First-principles data

r²SCAN gives S in place of Si at the CoSi(001) (B20)/Ta(110) (bcc) coincidence interface (most stable site, 1 solute atom per 1.15 nm² of interface area, commensurate at 6:15 surface cells, rotation 1°, ε(Ta) = 2.7% and -3.2%) (remark: an idealized interface, with no sites tried inside the Ta; r2SCAN probably overstates its magnetism; the host has moments that may be an artifact; the interface was relaxed in a higher electronic state) a shortest S-Co distance from the solute of 2.08 Å, a shortest S-Ta distance from the solute of 2.31 Å, a Bader charge of the S solute of -1.09 e and a Voronoi volume of the S solute of 12.6 Å³. LAK on r²SCAN geometries predicts that an O atom (bonded to 3 Ga; 3.32 Å from the defect) at an O vacancy (charge +2; the missing O was bonded to 2 Ga and 2 Zn; nearest metals Ga at 2.2 Å, Zn at 2.4 Å, Ga at 2.4 Å, Zn at 2.7 Å and Zn at 2.8 Å) in amorphous gallium-zinc oxide (2:1 Ga:Zn) (remark: such values missed their lab check; a learned potential made the glass) has a quadrupole coupling C_Q of ¹⁷O of 4.99 MHz. GGA-PBEsol predicts that Mo GB diffusion in bcc W (along the Σ3(111)[1-10] STGB) (remark: the same calculation in r2SCAN missed its lab check) has a segregation energy from its most stable site in bulk W (negative if bound) of -0.11 eV. HSE06 on r²SCAN geometries predicts that substitutional S on the As site at the As-core 90° Shockley partial in cubic aluminum arsenide (AlAs) in #216 (Burgers vector 1/6⟨112⟩, line along ⟨110⟩, glide plane (111), core structure: glide set, with the double-period reconstruction, one defect per 16.1 Å of line) (remark: the same calculation in r2SCAN missed its lab check in Si; includes the potential of a charged line, which depends on the cell) has a binding energy to the dislocation (positive if they attract, Fermi level 0.77 eV above the valence band) of 0.29 eV and a binding energy to the dislocation (positive if they attract, Fermi level 1.45 eV above the valence band) of 2.22 eV. HSE predicts that Zn on Si's site next to interstitial Cr in diamond cubic Si in Fd-3m (charge 0, spin 2, about Cs symmetry, nucleus: Si with 3 Si at 2.34 to 2.36 Å, 1 Zn at 2.53 Å and 1 Cr at 2.61 Å, 2.61 Å from the atom with the most spin, mean of 2 alike) has a net spin on the atom (in its Voronoi cell) of -0.049 electrons, a net s spin on the atom (in its PAW sphere) of -0.010 electrons, a net p spin on the atom (in its PAW sphere) of -0.031 electrons and a net d spin on the atom (in its PAW sphere) of 0.003 electrons. ωB97M-V//r²SCAN+rVV10 predicts that the reaction Sc(OiPr)2* + F* → Sc vacancy + ScF(OiPr)2(g) at a top Sc atom (originally bonded to 5 F) on ScF3(100) at its fivefold site (1.62 nm² cell) (remark: not checked against measurements; a state may be metastable; includes a rearrangement of the surface; the vacancy's form may be peculiar to r2SCAN+rVV10) has a desorption energy of the etch product of 5.81 eV. HSE gives a Ga vacancy near the interface between SiO2 and GaN(1-100) (interface 2, 4.3 Å into GaN, 4×N coordination) (remark: one site in one model; this method missed its lab check) a vertical level above valence band of GaN (charge -1 to -2) of 2.53 eV, a relaxation energy after the vertical transition (charge -1 to -2) of 0.66 eV, a vertical level above valence band of GaN (charge -2 to -1) of 1.30 eV, a relaxation energy after the vertical transition (charge -2 to -1) of 0.57 eV and a mass-weighted displacement ΔQ between the charge states (-1/-2) of 1.9 amu^½ Å. PBEsol on HSE06 geometries predicts that the lithium–vacancy complex (Li_Ga–V_O) in monoclinic gallia (charge -1, spin 1/2, on the O site with 3 Ga at a mean 1.91 Å and the Ga site with 6 O at a mean 2.00 Å, about C1 symmetry, nucleus: O with 3 Ga at 1.85 to 1.91 Å, 3.45 Å from the atom with the most spin) (remark: this charge is never the stable one) has an isotropic ¹⁷O hyperfine coupling a of -15.3 MHz, an axial ¹⁷O hyperfine coupling b (A∥ = a + 2b) of -2.15 MHz, a quadrupole coupling eQVzz/h of ¹⁷O of 6.81 MHz and a net spin on the atom (in its Voronoi cell) of 0.019 electrons. r²SCAN+rVV10 gives the ligand transfer F* + B(CH3)3 → CH3* + BF(CH3)2, which hands CH3 to a top Hf atom (originally bonded to 6 F) on non-crystalline HfF4 (1.39 nm^2 surface supercell) (remark: not checked against measurements; one site of one small amorphous model) an adsorption energy before reaction (negative if bound) of -0.44 eV, a reaction energy (from the separated reactants to the separated products) of 0.76 eV, a reaction energy (from the separated reactants to the adsorbed products, before desorption) of 0.02 eV and a desorption energy of the gaseous product of 0.75 eV. PBEsol ΔSCF on r²SCAN+rVV10 geometries predicts that a C atom (bonded to H, O and 2 C) of intact adsorbed AlMe2(OiPr) on bare (10-10) face of GaN (θ = 1.01 nm⁻²) (remark: its lab check passed, but had no case like this; at best metastable, as a reacted form is lower) has a core-level C 1s binding energy (from the vacuum level of the adsorbate-free surface, calibrated to one measured line) of 291.36 eV. LAK on r²SCAN geometries predicts that an O atom (bonded to 2 In, 1 Ga and 1 Zn; 3.13 Å from the defect) at an O vacancy with one H 2.2 Å away (charge -1; as H on metal; the missing O was bonded to 1 In and 3 Zn; the metals nearest to the vacant site are Zn at 1.5 Å, In at 1.9 Å, Zn at 2.4 Å, Zn at 2.5 Å and Zn at 3.7 Å) in amorphous InGaZnO_x (In/Ga/Zn molar ratio 2/1/2) (remark: such values missed their lab check; a learned potential made the glass; metals trap two of the electrons, and in HSE06 such forms are almost never as stable as charge +1) has a quadrupole coupling C_Q of ¹⁷O of 1.69 MHz. optB86b-vdW on r²SCAN geometries predicts that solute Ag atoms in cubic platinum dialuminide (PtAl2) in #225 (chemical-potential range limited by precipitation of the pure elements or by vacancies forming spontaneously, without other compounds as competing phases) (remark: the same calculation in r2SCAN missed its lab check) has an equilibrium activation energy of diffusion by Al vacancies, from its most stable site (Pt-rich) of 1.87 eV and an equilibrium activation energy of diffusion by Al vacancies, from its most stable site (Al-rich) of 4.92 eV. rev-vdW-DF2 predicts that SiH2Cl adsorbed on a CoSi2(111) slab, Si-terminated and precovered with 3.4 EtCp per nm² (cell cross-section 1.49 nm^2) (remark: this method missed its lab check on clean surfaces; the layer has a lower arrangement that the search missed) has a formation energy (against SiH4(g), HCl(g) and H2(g)) of -0.93 eV. HSE predicts that a vanadium atom occupying an aluminum lattice site in wurtzite aluminum nitride in #186 (charge 0, spin 1, about C3v symmetry, nucleus: Al with 4 N at 1.88 to 1.90 Å, 3.05 Å from the atom with the most spin, mean of 3 alike) (remark: the isotropic part lacks core polarization) has a principal ²⁷Al hyperfine value (smallest in size) of 7.33 MHz, a principal ²⁷Al hyperfine value (middle in size) of 7.78 MHz and a principal ²⁷Al hyperfine value (largest in size) of 10.0 MHz. HSE06 on r²SCAN geometries gives a Ga atom (bonded to 4 O; to 5 O without the defect; 2.97 Å from the defect) at interstitial H (charge +1; as a hydroxyl; nearest metals Ga at 2.4 Å, In at 2.8 Å, Ga at 2.8 Å, Ga at 3.0 Å and In at 3.1 Å) in amorphous InGaZnO_x (In/Ga/Zn molar ratio 1/4/1) (remark: such values missed their lab check; a learned potential made the glass; the sign means little, as η is near 1) a quadrupole coupling C_Q of ⁷¹Ga of 15.6 MHz. r²SCAN on HSE06 geometries predicts that the germanium–magnesium complex (Ge_Si–Mg_Si) in beta-silicon nitride (charge -1, spin 1/2, about Cs symmetry, nucleus: Ge with 4 N at 1.81 to 1.82 Å, part of the defect, 1.82 Å from the atom with the most spin) (remark: the isotropic part lacks core polarization) has an isotropic ⁷³Ge hyperfine coupling a of 14.2 MHz and an axial ⁷³Ge hyperfine coupling b (A∥ = a + 2b) of 0.56 MHz.